strained cells' levels (r2SCAN, without spin-orbit coupling) run on Sb2Zn (P41212, tetragonal), temperature: 900, bands: hse06, carriers: electrons, doping: 19 finished: electron deformation potential = 1.7 eV